{"formula": "RbBSe₃", "sg": "P2₁/c, No. 14", "case": "(001) face, t_film = 5.9 Å", "xc": "r2SCAN", "ionization potential (IP) [eV]": 4.85}
{"formula": "K₄ZnAs₂", "sg": "R3̄m, No. 166", "case": "(112̄0) face, t_film = 11.4 Å", "xc": "PBEsol", "ionization potential (IP) [eV]": 2.84}
{"formula": "1T-SnSe2", "sg": "P-3m1", "case": "sheet, 4 layers", "xc": "PBE+D3(BJ)", "ionization potential (IP) [eV]": 5.85}
{"formula": "3R-MoSSe", "case": "atomically thin sheet, 1 ML", "xc": "LDA", "remark": "doubtful", "ionization potential (IP) [eV]": 6.12}
{"formula": "InS (indium monosulfide)", "sg": "R3m, No. 160", "case": "atomically thin sheet, 1 ML", "xc": "PBE+D3(BJ)", "ionization potential (IP) [eV]": 6.41}
{"formula": "ordered Hf₀.₅Zr₀.₅S₂", "sg": "P2/m, No. 10", "case": "atomically thin sheet, 1 ML", "xc": "r2SCAN", "ionization potential (IP) [eV]": 6.69}
{"formula": "anatase HfO2", "sg": "I41/amd", "case": "(001) surface, 7.9 Å film", "xc": "PBE", "ionization potential (IP) [eV]": 5.92}
{"formula": "CuPt-ordered GaAs₀.₅Sb₀.₅", "sg": "R3m, No. 160", "case": "(112̄0) face, t_film = 6.4 Å", "xc": "PBE", "ionization potential (IP) [eV]": 4.78}
{"formula": "CaMgS₂", "sg": "R3̄m, No. 166", "case": "(112̄0) face, t_film = 5.7 Å", "xc": "HSE06@PBE", "ionization potential (IP) [eV]": 4.96}
{"formula": "ordered GaTe₀.₅Se₀.₅", "sg": "Cm, No. 8", "case": "atomically thin sheet, 4-layer", "xc": "r2SCAN+D3(BJ)", "remark": "doubtful", "ionization potential (IP) [eV]": 5.14}
{"formula": "ordered PbS₀.₈Se₀.₂", "sg": "R3̄m, No. 166", "case": "(112̄0) face, t_film = 8.6 Å", "xc": "BLYP", "ionization potential (IP) [eV]": 4.45}
{"formula": "Cd2SnO4", "case": "(010) film, about 10 Å thick, with Mg for the outermost Cd", "xc": "PBEsol", "ionization potential (IP) [eV]": 6.57}